Calculated properties

Formula	Space group	Case	Functional	Remark	Result	experiment
Al6Ag3Ni2Co	Pm	-	r²SCAN	-	mass per unit volume 6.623 g/cm³; average nearest-neighbour interatomic distance 2.532 Å; unit-cell parameter a 6.911 Å; b 2.915 Å; c 8.693 Å; lattice angle β of the conventional cell 108.7 deg	-
Sn3PdP4	Fmm2	-	MS2	-	N(E) within ~0.4 eV of EF 0.115 states/eV per atom	-
Ru4Rh3	I4/mmm	on the lattice of Ru4Pt3	r²SCAN	-	N(E) within ~0.2 eV of EF 1.126 states/eV per atom	-
GaBiSeO6	P312	-	LDA	-	atomic volume 11.8 Å3/atom	-
Lu2AsO2	I4/mmm	-	HSE06	-	wavenumber of the lowest-lying optical phonon at the Brillouin zone centre (negative if imaginary) 55.50 cm^-1	-
chalcopyrite CuAlSe2	I-42d	-0.5% uniaxial strain along [001]	HSE06	-	calculated direct gap Eg,dir 2.305 eV; orientationally averaged effective hole mass (harmonic average) 0.474 m_0; strain energy per atom 0.103 meV per atom; uniaxial stress (+ tensile, − compressive) -0.279 GPa	unstrained CuAlSe2 (chalcopyrite, I-42d): band gap = 2.71 eV
PtSn2HfS8	P3m1	+3.6% biaxial strain in the (0001) plane	HSE06	-	calculated direct gap Eg,dir 2.018 eV; median of the optical transition energies 5.138 eV	-
Al2PSb	P3m1	-	PET-MAD-S 1.6 (machine-learned potential)	-	modulus of rigidity (Hill average) 34.04 GPa; aggregate Young's modulus Y (VRH) 86.66 GPa; elastic stiffness c11 108.5 GPa; elastic stiffness c12 43.11 GPa; elastic stiffness c13 32.79 GPa; elastic stiffness c33 139.1 GPa	-
C10H10Br2CdN6O2	P-1	on the lattice of C10H10Cl2CdN6O2	r²SCAN+D3(BJ)	doubtful	electron effective mass 3.73 m_0	-
Cr2VTiN4	Pmm2	at 4.5 GPa	r²SCAN	-	atomic volume 9.0 Å3/atom	-
InAl3P4S12Se4	P1	-	HSE06	-	electron effective mass 0.83 m_0	-
USi3	Pm-3m	+1.5% biaxial strain in the (001) plane, other dimensions held	HSE06	-	wavenumber of the lowest-lying optical phonon at the Brillouin zone centre (negative if imaginary) 176.7 cm^-1	-
SbAl7P2As6	Pm	-	HSE06	-	average Sb-site bond length (4 nearest neighbors) 2.711 Å	-
GaP	R-3m	+3% shear strain between [11-20] and [1-100]	GLLB-SC	-	calculated bandgap 1.18 eV	unstrained GaP (phase not stated): band gap = 2.24 eV (indirect, fundamental absorption edge)
CuAgCo2	I-4m2	-	r²SCAN	-	atomic volume 12.7 Å3/atom	-
AlNiPt2Co2	C2/m	spins parallel	PBEsol	-	net spin moment 0.62 μB per atom	-
AlCr6Si	P4/mmm	-	PET-OMat-S (machine-learned potential)	without LO-TO splitting	highest phonon wavenumber at q = 0 (without LO–TO splitting) 393 cm^-1	-
Ba3ZrTi2O9	P-3m1	-	AM05	doubtful: it includes the strain energy of another functional's geometry	heat of formation -3.28 eV per atom	-
BaMg2Cd3	P4/mmm	-	r²SCAN	-	mass per unit volume 5.647 g/cm³; average nearest-neighbour interatomic distance 3.130 Å; unit-cell parameter a 3.659 Å; c 11.49 Å; Cd-site bond distance averaged over the first neighbor shell 3.082 Å	-
Y3InN2	P63/mmc	at 12 GPa	PET-MAD-S 1.6 (machine-learned potential)	-	atomic volume 17.1 Å3/atom	-
Rh2Pt3	R-3m	-	r²SCAN	-	mass per unit volume 17.83 g/cm³; average nearest-neighbour interatomic distance 2.702 Å; unit-cell parameter a 2.747 Å; c 33.84 Å; average Rh-site bond length (12 nearest neighbors) 2.719 Å	-
Ga4InPSb4	I-4	-	PBEsol	without LO-TO splitting	highest phonon wavenumber at q = 0 (without LO–TO splitting) 328 cm^-1	-
In5Ga2P6As	R3m	-	PBEsol	-	atomic volume 24.3 Å3/atom	-
Ga2Cu4HfSc	P4/mmm	-	PBEsol	-	mass per unit volume 8.560 g/cm³; average nearest-neighbour interatomic distance 2.668 Å; unit-cell parameter a 4.486 Å; c 5.948 Å; average Hf-site bond length (14 nearest neighbors) 2.898 Å	-